Simulation summary

rev-vdW-DF2//r2SCAN+rVV10 gives the reaction HfCp(NMe2)3 → C11H22HfN3* + H* (by C-H scission; HfCp(NMe2)3 = (cyclopentadienyl)tris(dimethylamido)hafnium) on bare Ru(0001) (1.01 nm² cell) (remark: not checked against measurements) a reaction energy before product desorption, relative to the separated reactants of -3.27 eV.

rev-vdW-DF2 gives the reaction Mo(CH3C(CH2)(CH3)N)* → Mo* + CH3C(CH2)(CH3)N* on Mo(111) (remark: this method puts whole depositions too far uphill) a Δ_rE for separately adsorbed species of 0.17 eV.